Relaxed structures from a DFT study of gaseous PdCp2; name: bis(cyclopentadienyl)palladium

They can include metastable forms and fragments. An ion may have rearranged or come apart. Learned potentials proposed many of the starting structures.

The neutral form of PdCp2 (10 C, 10 H and 1 Pd atoms, triplet), relaxed in ωB97X-D3(BJ):
21
pbc="F F F"
Pd 0 0 0
C 1.626 0.04 -1.72
C 2.204 0.651 -0.568
C 2.299 -0.339 0.454
C 1.78 -1.561 -0.066
C 1.363 -1.326 -1.409
H 1.432 0.529 -2.674
H 2.529 1.688 -0.488
H 2.709 -0.19 1.453
H 1.723 -2.511 0.466
H 0.933 -2.065 -2.085
C -1.504 1.664 0.757
C -1.41 0.673 1.778
C -1.93 -0.548 1.256
C -2.345 -0.311 -0.087
C -2.082 1.056 -0.395
H -1.199 2.707 0.847
H -1.022 0.825 2.785
H -2.01 -1.492 1.794
H -2.796 -1.043 -0.757
H -2.298 1.553 -1.342

The anion of PdCp2 (10 C, 10 H and 1 Pd atoms, charge -1, doublet), relaxed in ωB97X-D3(BJ):
21
pbc="F F F"
Pd -0.004 -0.006 -0.002
C -1.781 0.667 -1.164
C -1.527 -0.393 -2.087
C -0.499 0.029 -2.979
C -0.064 1.3 -2.579
C -0.825 1.701 -1.432
H -2.616 0.726 -0.463
H -2.082 -1.333 -2.14
H -0.064 -0.577 -3.78
H 0.754 1.871 -3.024
H -0.802 2.687 -0.962
C 1.461 -1.261 1.123
C 1.769 0.073 1.547
C 0.949 0.363 2.686
C 0.122 -0.742 2.935
C 0.397 -1.734 1.951
H 2.014 -1.849 0.386
H 2.599 0.683 1.185
H 0.941 1.31 3.232
H -0.664 -0.799 3.692
H -0.076 -2.716 1.874
